1. ordered Mg₀.₅Hg₀.₅S in R3m: PET-OMAD-S+D3(BJ) (machine-learned potential) G_VRH 13.89 GPa, VRH Young's modulus 38.75 GPa, c11 86.94 GPa, c12 54.47 GPa, c13 46.65 GPa, c33 84.29 GPa
2. Ru₂Rh₄InGa₅ in I4/mmm: PET-OMat-S (machine-learned potential) G_VRH 71.24 GPa, VRH Young's modulus 188.4 GPa, maximum zone-centre vibrational frequency of the computational cell 234.4 cm-1, mixing energy relative to RuRh₂Ga₃ and RuRh₂In₃ in the P4/mmm structure 19.58 meV per atom, polycrystalline Poisson's ratio ν (Hill average) 0.322, polycrystalline P-wave velocity 5.134 km s⁻¹
3. NbAs in I4₁md: PET-OMAD-S (machine-learned potential) G_VRH 75.43 GPa, VRH Young's modulus 194.7 GPa, c11 242.3 GPa, c12 146.3 GPa, c13 110.3 GPa, c33 195.9 GPa
4. Hg4SeTe3 in P3m1: MACE-MPA-0 (machine-learned potential) G_VRH 13.04 GPa, VRH Young's modulus 34.88 GPa, c11 56.59 GPa, c12 31.69 GPa, c13 21.99 GPa, c33 57.29 GPa
5. CsRbCd₂As₂ in P4mm: GGA-PBEsol G_VRH 14.07 GPa, VRH Young's modulus 34.90 GPa, c11 59.10 GPa, c12 10.46 GPa, c13 12.50 GPa
6. Li₂BeS₂ in Ibam: PET-OMAD-S (machine-learned potential) G_VRH 25.38 GPa, VRH Young's modulus 64.34 GPa, maximum zone-centre vibrational frequency of the computational cell 605.1 cm-1, polycrystalline Poisson's ratio ν (Hill average) 0.268, polycrystalline P-wave velocity 6.309 km s⁻¹, aggregate shear-wave velocity V_S 3.554 km s⁻¹
7. SrCaB₄C₄ in I422: PET-MAD-S 1.6 (machine-learned potential) G_VRH 95.00 GPa, VRH Young's modulus 231.1 GPa, maximum zone-centre vibrational frequency of the computational cell 1288 cm-1, mixing energy relative to CaB₂C₂ and SrB₂C₂ in the I4/mcm structure 11.63 meV per atom, polycrystalline Poisson's ratio ν (Hill average) 0.216, polycrystalline P-wave velocity 9.016 km s⁻¹
8. YScInN3 in P3m1: PET-MAD-S 1.6 (machine-learned potential) G_VRH 105.6 GPa, VRH Young's modulus 263.4 GPa, c11 337.3 GPa, c12 98.53 GPa, c13 83.82 GPa, c33 351.8 GPa
9. CoGe4 in Ccce: MACE-MPA-0 (machine-learned potential) (remark: doubtful) G_VRH 53.26 GPa, VRH Young's modulus 135.6 GPa, maximum zone-centre vibrational frequency of the computational cell 240.5 cm-1, polycrystalline Poisson's ratio ν (Hill average) 0.273, polycrystalline P-wave velocity 4.986 km s⁻¹, aggregate shear-wave velocity V_S 2.787 km s⁻¹
10. Ge2SSeTe2 in C2: GGA-PBEsol G_VRH 10.68 GPa, VRH Young's modulus 27.17 GPa, polycrystalline Poisson's ratio ν (Hill average) 0.272, polycrystalline P-wave velocity 2.640 km s⁻¹, aggregate shear-wave velocity V_S 1.478 km s⁻¹
11. GeSiO4 in Cmmm: PET-OMAD-S (machine-learned potential) G_VRH 164.9 GPa, VRH Young's modulus 408.0 GPa, polycrystalline Poisson's ratio ν (Hill average) 0.237, polycrystalline P-wave velocity 9.506 km s⁻¹, aggregate shear-wave velocity V_S 5.584 km s⁻¹, Debye temperature from elastic constants 898.9 K
12. Zr2MnB4 in Immm: HSE (remark: doubtful) G_VRH 129.3 GPa, VRH Young's modulus 311.8 GPa, maximum zone-centre vibrational frequency of the computational cell 830.1 cm-1, mixing energy relative to Zr₃B₄ and Mn₃B₄ in the Immm structure 159.4 meV per atom, polycrystalline Poisson's ratio ν (Hill average) 0.206, polycrystalline P-wave velocity 7.746 km s⁻¹
13. Ca₂ZrTiO₆ in C2/m: rigid-ion Morse (force field) G_VRH 91.15 GPa, VRH Young's modulus 234.7 GPa, polycrystalline Poisson's ratio ν (Hill average) 0.288, polycrystalline P-wave velocity 8.451 km s⁻¹, aggregate shear-wave velocity V_S 4.615 km s⁻¹, Debye temperature from elastic constants 665.0 K
14. Ga4As3P in Cm: PET-OMAD-S (machine-learned potential) G_VRH 38.72 GPa, VRH Young's modulus 97.31 GPa, maximum zone-centre vibrational frequency of the computational cell 333.3 cm-1, mixing energy relative to GaAs and GaP in the P63mc structure 4.660 meV per atom, polycrystalline Poisson's ratio ν (Hill average) 0.257, estimated Vickers hardness (empirical correlation) 5.846 GPa
15. Ti2Ag3 in C2/m: SevenNet-l3i5 (machine-learned potential) G_VRH 30.96 GPa, VRH Young's modulus 85.20 GPa, polycrystalline Poisson's ratio ν (Hill average) 0.376, polycrystalline P-wave velocity 4.391 km s⁻¹, aggregate shear-wave velocity V_S 1.957 km s⁻¹, Debye temperature from elastic constants 254.5 K
16. In₃GaAlAs₅ in R3m: GGA-PBEsol G_VRH 30.33 GPa, VRH Young's modulus 77.92 GPa, c11 104.9 GPa, c12 39.82 GPa, c13 33.83 GPa, c33 117.8 GPa